{"compound": "K₂NaLiSSe", "space_group": "No. 25", "system": "under biaxial strain of +1% in the (100) plane", "method": "DFT-HSE06", "calculated minimum direct energy gap [eV]": 3.464}
{"compound": "chalcopyrite BeSiN₂", "space_group": "No. 122", "system": "under biaxial strain of +0.75% in the (100) plane", "method": "DFT-HSE06", "calculated minimum direct energy gap [eV]": 4.899}
{"compound": "Ga₃BP₄", "space_group": "No. 160", "method": "DFT (LDA)", "calculated minimum direct energy gap [eV]": 0.757}
{"compound": "BaHfSiO₅", "space_group": "No. 15", "method": "DFT-PBEsol", "calculated minimum direct energy gap [eV]": 4.402}
{"compound": "Mg₄HfSnO₈", "space_group": "No. 216", "method": "DFT-HSE06", "calculated minimum direct energy gap [eV]": 4.396}
{"compound": "Rb₃KI₈", "space_group": "No. 8", "method": "vdW-DF3-opt2", "calculated minimum direct energy gap [eV]": 1.243}
{"compound": "Rb₂TeBr₄", "space_group": "No. 139", "system": "in the Rb₂SeBr₄ lattice", "method": "GW (G0W0@PBEsol)", "calculated minimum direct energy gap [eV]": 3.872}
{"compound": "ScInSb2S6", "space_group": "R3m", "system": "+3% biaxial strain in the (0001) plane, other dimensions held", "method": "DFT (LDA)", "calculated minimum direct energy gap [eV]": 0.674}
{"compound": "CaAgInSe₃", "space_group": "No. 8", "method": "PBE0", "calculated minimum direct energy gap [eV]": 1.954}
{"compound": "NaSrIrH₆", "space_group": "No. 156", "method": "DSH+SOC", "calculated minimum direct energy gap [eV]": 5.334}
{"compound": "Sr₂PdSe", "space_group": "No. 166", "method": "LMBJ", "calculated minimum direct energy gap [eV]": 0.755}
{"compound": "Ga₅Sb₃Te₃", "space_group": "No. 25", "method": "rMS-RPBEl", "remark": "doubtful: the gap is so narrow that the bands may be crossed or inverted", "calculated minimum direct energy gap [eV]": 0.125}
{"compound": "LaNaO₂", "space_group": "No. 166", "system": "in the LaCuO₂ lattice", "method": "DD-r2SCANH", "calculated minimum direct energy gap [eV]": 3.883}
{"compound": "InGa₅P₆", "space_group": "No. 146", "method": "DFT-r2SCAN", "calculated minimum direct energy gap [eV]": 1.617}
{"compound": "Sr₂GeO₄", "space_group": "No. 11", "system": "at a pressure of 6 GPa", "method": "r2SCANh", "calculated minimum direct energy gap [eV]": 5.618}
{"compound": "VPO₅", "space_group": "No. 129", "method": "evGW0@r2SCAN", "calculated minimum direct energy gap [eV]": 4.510}
{"compound": "Ga₄C₂SSe", "space_group": "No. 82", "system": "in the Al₄C₂SSe lattice", "method": "PBE0", "calculated minimum direct energy gap [eV]": 2.849}
{"compound": "Pb₃SnTe₄", "space_group": "No. 166", "method": "DFT-r2SCAN", "calculated minimum direct energy gap [eV]": 0.821}
{"compound": "YGaO2S", "space_group": "P4mm", "method": "DSH", "calculated minimum direct energy gap [eV]": 4.067}
{"compound": "Ag₂ZnGeS₃Se", "space_group": "No. 8", "method": "HSE12s", "calculated minimum direct energy gap [eV]": 1.572}
{"compound": "Ba₃Sc₄O₉", "space_group": "No. 148", "method": "evGW@r2SCAN", "calculated minimum direct energy gap [eV]": 5.900}
{"compound": "KScIn₂Br₆", "space_group": "No. 146", "method": "HISS+SOC", "calculated minimum direct energy gap [eV]": 4.059}
{"compound": "γ-InSe", "space_group": "R3m", "method": "DD-RSH-CAM", "calculated minimum direct energy gap [eV]": 1.504, "expt.": "smallest direct gap 1.35 eV (rhombohedral)"}
{"compound": "pseudocubic Si₃P₄", "space_group": "No. 215", "system": "under biaxial strain of +0.75% in the (110) plane", "method": "DFT-HSE06", "calculated minimum direct energy gap [eV]": 1.108}
{"compound": "MoW₃O₁₂", "space_group": "No. 6", "system": "under biaxial strain of +0.8% in the (001) plane", "method": "DFT-PBEsol", "remark": "doubtful: two programs disagree under PBEsol", "calculated minimum direct energy gap [eV]": 0.947}
{"compound": "Li₇O₂Cl₃", "space_group": "No. 139", "method": "vdW-DF3-opt1", "calculated minimum direct energy gap [eV]": 5.276}
{"compound": "BaCuP", "space_group": "No. 194", "method": "DFT-HSE06", "remark": "doubtful", "calculated minimum direct energy gap [eV]": 0.937}
{"compound": "Bi₂S₂BrI", "space_group": "No. 25", "system": "in the Lu₂S₂BrI lattice", "method": "rVV10", "calculated minimum direct energy gap [eV]": 1.406}
{"compound": "GeTiN2O", "space_group": "I4mm", "method": "DFT-HSE06", "calculated minimum direct energy gap [eV]": 2.330}
{"compound": "Li₂Pb₂Se₃", "space_group": "No. 12", "method": "DFT-r2SCAN", "calculated minimum direct energy gap [eV]": 1.432}
{"compound": "half-Heusler HfPtGe", "method": "ωB97X", "calculated minimum direct energy gap [eV]": 6.277}
{"compound": "TiO₂", "space_group": "No. 33", "system": "uniaxial strain ε = -1% along [010]", "method": "HISS", "calculated minimum direct energy gap [eV]": 5.760, "expt.": "unstrained TiO2 (anatase, I41/amd): smallest direct gap 3.5 eV"}